First-principles data

Formula  Method  Remark  Ea relative to separately adsorbed reactants [eV]
the reaction CH3CH* + O* → CH2CH* + OH* on Mo(110)  r2SCAN+rVV10//rev-vdW-DF2  the same calculation in rev-vdW-DF2 missed its lab check  1.36